We ran ωB97M(2) with measured sublimation enthalpies on the reaction Rh(EtCp)(chd)(g) → Rh(s) + chd(g) + 7/6 C6H6(g) + H2(g) (chd: 1,3-cyclohexadiene) (remark: the same calculation in ωB97M-V missed its lab check) and found that its enthalpy change of the reaction at 298 K is 0.58 eV.
We ran ωB97M(2) with measured sublimation enthalpies on the net process consuming one MoCl5(g) and 5/3 (CH3)3CNH2(g) and producing 5/3 CH3C(CH2)CH3(g), 5/6 N2(g) and 5 HCl(g) per atom of solid Mo deposited (remark: the same calculation in ωB97M-V missed its lab check) and found that its enthalpy change of the reaction at 298 K is 1.29 eV.
When the reaction Ni(PF3)4(g) + AlH3(N(CH3)3)(g) → NiAl(s) + N(CH3)3(g) + 4 PF3(g) + 3/2 H2(g) is calculated with ωB97M(2) with measured sublimation enthalpies and rev-vdW-DF2's formation energy of the solid (remark: the same calculation in ωB97M-V missed its lab check), the enthalpy change of the reaction at 298 K is 2.60 eV.
When the net deposition reaction MoF5 (g) + 13⁄4 SiH4 (g) -> MoSi2 (s) + 5⁄4 SiF4 (g) + 13⁄2 H2 (g) is calculated with ωB97M-V with measured sublimation enthalpies and rev-vdW-DF2's formation energy of the solid (remark: this method missed its lab check), the enthalpy change of the reaction at 298 K is -9.06 eV.
When the reaction Ru(acac)2(CO)2(g) + AlCl3(g) + 5/2 H2(g) → RuAl(s) + 2 CH3CCC(CH3)O(g) + 2 CO(g) + 3 HCl(g) + 2 H2O(g) (acac: acetylacetonate) is calculated with ωB97M(2) with measured sublimation enthalpies and rev-vdW-DF2's formation energy of the solid (remark: the same calculation in ωB97M-V missed its lab check), the enthalpy change of the reaction at 298 K is 6.96 eV.
When the reaction Ir(CH2CHCH2)(CO)3(g) → Ir(s) + 1/2 CH3CHCH2(g) + 1/2 CH2CCH2(g) + 3 CO(g) is calculated with ωB97M-V with measured sublimation enthalpies (remark: this method missed its lab check), the enthalpy change of the reaction at 298 K is 1.38 eV.
When the reaction Ni(CH2CHCH2)Cp(g) + 6 SiH2I2(g) → NiSi2(s) + CpH(g) + 4 SiHI3(g) + CH3CHCH2(g) + 3 H2(g) is calculated with ωB97M-V with measured sublimation enthalpies and rev-vdW-DF2's formation energy of the solid (remark: this method missed its lab check), the enthalpy change of the reaction at 298 K is -2.87 eV.
When the reaction Ti(CH3CH(CH3)O)4(g) + 3 AlH3(N(CH3)3)(g) → Al3Ti(s) + 3 N(CH3)3(g) + 4 CH3C(CH3)O(g) + 13/2 H2(g) is calculated with ωB97M-V with measured sublimation enthalpies and rev-vdW-DF2's formation energy of the solid (remark: this method missed its lab check), the enthalpy change of the reaction at 298 K is 4.94 eV.
When the reaction 2 NiCp2(g) + SiHCl3(g) + 3 H2(g) → Ni2Si(s) + 4 CpH(g) + 3 HCl(g) is calculated with ωB97M(2) with measured sublimation enthalpies and rev-vdW-DF2's formation energy of the solid (remark: the same calculation in ωB97M-V missed its lab check), the enthalpy change of the reaction at 298 K is 0.93 eV.
We ran ωB97M(2) with measured sublimation enthalpies and rev-vdW-DF2's formation energy of the solid on the reaction 3 Ir(acac)(CO)2(g) + 5 SiH4(g) → Ir3Si5(s) + 3 CH3C(O)CHCCH2(g) + 3/2 CO2(g) + 9/2 CO(g) + 10 H2(g) + 3/2 H2O(g) (acac: acetylacetonate) (remark: the same calculation in ωB97M-V missed its lab check) and found that its enthalpy change of the reaction at 298 K is 2.65 eV.
When the net ALD reaction TiF4(g) + 12 SiH2Cl2(g) → TiSi2(s) + 8 H2(g) + 2 SiF2(g) + 8 SiHCl3(g) is calculated with ωB97M(2) with measured sublimation enthalpies and rev-vdW-DF2's formation energy of the solid (remark: the same calculation in ωB97M-V missed its lab check), the enthalpy change of the reaction at 298 K is 0.52 eV.
We ran CCSD(T) with measured sublimation enthalpies on the reaction Ru(CH2CHCHCH2)(PhEt)(g) + 24 H2O(g) → Ru(s) + 12 CO2(g) + 32 H2(g) (PhEt: ethylbenzene) and found that its enthalpy change of the reaction at 298 K is 9.90 eV.